At the r2SCAN level, Mg-doped, O-deficient tetragonal Hf0.5Zr0.5O2 (P42/nmc) with Mg on 3.12% of cation sites and compensating vacancies on 1.56% of O sites (stress-free, one quasi-random Zr16Hf15MgO63 cell) (remark: not checked against measurements) shows a shortest axis of the pseudocubic unit cell of 5.078 Å, an intermediate axis length of the pseudocubic unit cell of 5.079 Å and a largest pseudocubic lattice parameter of 5.199 Å.

At the LAK on r2SCAN geometries level, an In atom (bonded to 6 O; 2.45 Å from the defect) at interstitial H (charge -1; as a hydroxyl; nearest metals In at 2.5 Å, In at 2.5 Å, In at 2.7 Å, Zn at 2.8 Å and Zn at 2.8 Å) in InGaZnO4 quenched into the amorphous state at 3 K ps⁻¹ (remark: such values missed their lab check, which had only other elements; a learned potential made the glass; it may ionize in a larger cell; metals trap two of the electrons, and in HSE06 such forms are almost never as stable as charge +1; includes a lasting rearrangement of the glass; the sign means little, as η is near 1) shows a ¹¹⁵In NQCC (C_Q) of 181 MHz.

According to ωB97M-V//ωB97X-D3(BJ), the gas-phase dissociation Si(NMe2)3(NEtMe) → Si(NMe2)3 + NEtMe (remark: not checked against measurements) has a dissociation energy at 0 K of 4.31 eV.

At the transition-state theory on ωB97M-V//r2SCAN+rVV10 level, the reaction O-H* + O-Zr(C5H5)(NMe2)2* → (O)2Zr(C5H5)(NMe2)* + HNMe2 (later ligand exchange; following O-H* + ZrCp(NMe2)3 → O-Zr(C5H5)(NMe2)2* + HNMe2; the grafted Zr is bonded to one O of the surface) on amorphous SiO2 with 4.1 OH per nm² (1.45 nm² cell) (remark: r2SCAN+rVV10 missed its lab check on barriers; one patch of a glass that a learned potential made) shows a log k (base 10, s⁻¹), 100 °C of 7.4, a log k (base 10, s⁻¹), 200 °C of 8.5, a log k (base 10, s⁻¹), 300 °C of 9.3 and a log k (base 10, s⁻¹), 400 °C of 9.8.

According to ωB97M(2)//PBE0-D3(BJ), the gas-phase reaction WO2 → WO + O (remark: not checked against measurements; spin-orbit coupling is treated only roughly; a ground state's spin is unsure) has a reaction enthalpy at 298 K of 666.6 kJ mol⁻¹.

According to ωB97X-D3(BJ), gaseous SeO3⁻ (doublet, anion of: selenium trioxide) has a harmonic frequency 1 of 6 (lowest to highest) of 347 cm-1, a harmonic frequency 2 of 6 (lowest to highest) of 347 cm-1, a harmonic frequency 3 of 6 (lowest to highest) of 374 cm-1, a harmonic frequency 4 of 6 (lowest to highest) of 876 cm-1, a harmonic frequency 5 of 6 (lowest to highest) of 893 cm-1 and a harmonic frequency 6 of 6 (lowest to highest) of 893 cm-1.

According to RPBE-D3//r2SCAN+rVV10, CF2 on Ge(100)-(2×1) with each dimer atom capped by a single H (coverage 0.78 per nm², intact) (remark: not checked against measurements; at best metastable, as a reacted form is lower in r2SCAN+rVV10) has an adsorption energy E_ads (negative = exothermic) of -0.28 eV.

At the PBEsol level, Zr at a substitutional site (ZrPt) in Pt (remark: this method missed its lab check) shows a change in defect formation energy at -1.5% volumetric strain under hydrostatic deformation of 109 meV, a change in defect formation energy at +1.5% volumetric strain under hydrostatic deformation of -106 meV, a ΔEf at -2% biaxial strain in the (111) plane of 171 meV, a ΔEf at +2% biaxial strain in the (111) plane of -51 meV, a ΔEf at -1% strain under uniaxial stress along [100] of 14 meV and a ΔEf at +1% strain under uniaxial stress along [100] of -12 meV.

According to r2SCAN+rVV10, polar orthorhombic Pca2₁ HfO2 with Sr on an Hf site paired with a vacant O site at the 180° domain wall on (010) (with the tetragonal pattern reversed and the polar layers in register, which is locally Pbca, charge 0, defect at (0, 0, 0) and (0.25, -0.25, -0.25) of the non-polar parent's cell, 3-fold O site, one defect per 53 Å² of wall, wall moving with oxygen crossing the cation plane) (remark: not checked against measurements) has a clean-wall barrier for an equal wall area of 0.826 eV.

At the DD-r2SCAN level, a H interstitial defect (H_i) in α-Al2O3 (net spin 0 μB at charge +1 and 1 μB at charge 0) (remark: one charge is never the lowest (negative U); one vibration describes it poorly; from an extrapolated curve; such values missed their lab check) shows a Huang–Rhys factor S for relaxation in charge state 0 from the geometry of charge state +1 of 60.

According to r2SCAN, the (-401) twin boundary in β-Ga2O3 (remark: from thin grains and few k-points, so it can be tenths of an eV off; the two grains' band edges are offset, which narrows the gap) has a position of the highest occupied level relative to the bulk valence band edge of 0.27 eV and a lowest empty level relative to the bottom of the bulk conduction band of -0.08 eV.

According to PBEsol, cubic Ni (#225) (in shear on (111) along [11-2], other stresses relaxed) has a ΔV/V0 at shear strain γ = 1.4% of 0.0 %, a ΔV/V0 at shear strain γ = 3.5% of 0.0 %, a ΔV/V0 at shear strain γ = 7% of 0.2 %, a ΔV/V0 at shear strain γ = 10.5% of 0.3 %, a ΔV/V0 at shear strain γ = 12.2% of 0.4 % and a ΔV/V0 at shear strain γ = 14% of 0.5 %.